Q: What does PBEsol give for a (001) film of BaY3Ru (about 13 Å thick (on the ordered crystal's own axes))?
A: The vacuum work function is 2.78 eV.

Task: estimate the r2SCAN result for tetragonal Ge2Hf2Ru (100) (P4/mbm, No. 127) (12.8 Å slab).
Answer: vacuum work function 4.13 eV

Task: estimate the r2SCAN result for tetragonal MnTi2V2 (110) (I4/mmm, No. 139) (8.5 Å slab).
Answer: vacuum work function 4.70 eV

Q: What does PBEsol give for the (100) surface of Ba2AgO4 (I4/mmm) (10.3 Å film)?
A: The vacuum work function is 4.41 eV.

Q: What does optB88-vdW give for a (11-20) film of GaInTe (~8 Å thick, outermost In replaced by Y)?
A: The vacuum work function is 4.07 eV.

Q: What does PBEsol give for a (11-20) film of GdPtP (about 10 Å thick, with Y for the outermost Gd)?
A: The vacuum work function is 4.14 eV.

Q: What does PBEsol give for rhombohedral Si2TaTi (11-20) (R-3m, No. 166) (3.6 Å slab)?
A: The vacuum work function is 4.42 eV.

Task: estimate the HISS result for half-Heusler HfRuSb (110) (8.8 Å slab).
Answer: vacuum work function 4.05 eV